First-principles data

According to HSE, a nearest-neighbor Hᵢ–Pt(Si) pair in diamond cubic Si in Fd3̄m, #227 (charge 0, spin 1/2, about Cs symmetry, nucleus: Si with 4 Si at 2.33 to 2.36 Å, 3.91 Å from the atom with the most spin, mean of 2 alike) (remark: the isotropic part lacks core polarization) has an isotropic part of the ²⁹Si hyperfine tensor of -13.6 MHz and a ²⁹Si anisotropic hyperfine parameter b (with A∥ = a + 2b) of -4.06 MHz.